Calculated properties

## a free-standing (011) film of 8 cation layers cut from monoclinic (P21/c) ZrO2, with 4 H2O taken up on each face per 38 Å² cell
LDA on r²SCAN+rVV10 geometries results
remark: the same calculation in r2SCAN+rVV10 missed its lab check
specific surface energy (mean of both faces, relative to the crystal and free H2O at 0 K): -1.0 J m⁻²
binding energy per adsorbed H2O relative to the pristine film (negative for favorable binding): -1.583 eV